Calculated properties

DFT-PBEsol run on NiGeO₂ (P1), pressurized to 6 GPa finished: cell volume per atom = 10.1 Å^3/atom
DFT-PBEsol run on ZrPd2CoSi4 (Pm) finished: cell volume per atom = 14.5 Å^3/atom